Calculated properties

[HSE06] wurtzite zinc(II) oxide in P6₃mc, Ir replacing Zn, charge +1, spin 1, about Cs symmetry, nucleus: O with 4 Zn at 1.95 to 1.97 Å, 4.97 Å from the atom with the most spin, mean of 2 alike: ¹⁷O isotropic hyperfine coupling constant = -2.11 MHz, anisotropic ¹⁷O hyperfine coupling constant b (A∥ = a + 2b) = -0.45 MHz, e²qQ/h for ¹⁷O = -0.45 MHz, electric field gradient asymmetry parameter = 0.84, net unpaired spin inside the atomic Voronoi polyhedron = 0.005 electrons, net p-electron spin within the atom's projector augmented-wave sphere = 0.004 electrons
[DD-r²SCAN] c-silicon, substitutional Pt paired with substitutional As, overall spin moment 0 μB when the defect charge is +1, 1 μB when it is 0: (+/0) CTL above the VBM = 0.56 eV, (+/0) CTL below the CBM = 0.58 eV
[detailed balance with unit sticking on rev-vdW-DF2] Al(N(CH3)2)2(Me-amd) adsorbed on Al-terminated θ-CuAl2(001), Me-amd: N,N'-dimethylacetamidinate (remark: this method missed its lab check on binding energies): log10(k_d/s⁻¹) for desorption at 300 °C = 1.7
[r²SCAN with semicore states] a-InGaZnO (In:Ga:Zn = 3:1:1), O atom (bonded to 3 In at 2.03 to 2.13 Å), non-defective cell, melt-quench realization 7 (remark: such values missed their lab check; a learned potential made the glass): nuclear quadrupole coupling constant C_Q of ¹⁷O = 4.68 MHz